Computed values

According to r²SCAN on r²SCAN+rVV10 geometries, the adsorbed product of the step O-Hf(OtBu)3* + H2O → O-Hf(OH)(OtBu)2* + tBuOH (earlier: Hf(OtBu)4 binds at O-H and loses OtBu as tBuOH) on (1̄11)-oriented monoclinic HfO₂ after surface hydroxylation (2.3 × 10¹⁴ terminal and 2.3 × 10¹⁴ bridging OH groups/cm²) (coverage 0.76 per nm²) (remark: the product may have lower forms) has a vacuum-level shift upon adsorption (vs. the adsorbate-free surface) of -0.90 eV.